Simulation summary

Calculations on NbO$_4$W (space group I$\bar{4}$m2, tetragonal) with DFT-PBE yield a formation energy of -2.2 eV/atom.